{"formula": "Nb3SeBr4Cl3", "sg": "P3m1", "xc": "r2SCAN+rVV10", "DOS effective mass m_d* of the conduction band [m₀]": 6.0, "conduction band effective density of states N_c at 300 K [cm⁻³]": 3.7e+20, "energy offset of the second conduction band from the first [eV]": 0.67, "hole effective mass [m₀]": 8.4, "DOS effective mass m*_DOS (holes) [m₀]": 12, "effective density of states for holes at T = 300 K [cm⁻³]": 1e+21}
{"formula": "C10H16ClN2S4Sb", "sg": "P-1", "xc": "r2SCAN+rVV10", "DOS effective mass m_d* of the conduction band [m₀]": 2.3, "conduction band effective density of states N_c at 300 K [cm⁻³]": 8.7e+19, "energy offset of the second conduction band from the first [eV]": 0.24, "hole effective mass [m₀]": 17, "DOS effective mass m*_DOS (holes) [m₀]": 12, "effective density of states for holes at T = 300 K [cm⁻³]": 1e+21}
{"formula": "RbMgInCl6", "sg": "P312", "xc": "r2SCAN+rVV10", "DOS effective mass m_d* of the conduction band [m₀]": 0.82, "conduction band effective density of states N_c at 300 K [cm⁻³]": 1.9e+19, "energy offset of the second conduction band from the first [eV]": 2.35, "hole effective mass [m₀]": 6.7, "DOS effective mass m*_DOS (holes) [m₀]": 22, "effective density of states for holes at T = 300 K [cm⁻³]": 2.5e+21}
{"formula": "LiTl2MnF6", "sg": "I4/mmm", "xc": "r2SCAN+U", "DOS effective mass m_d* of the conduction band [m₀]": 6.9, "conduction band effective density of states N_c at 300 K [cm⁻³]": 4.5e+20, "E(next same-spin CB) − E(lowest CB) [eV]": 2.98, "energy distance to the bottom of the conduction band of opposite spin [eV]": 2.09, "hole effective mass [m₀]": 3.2, "DOS effective mass m*_DOS (holes) [m₀]": 2.6}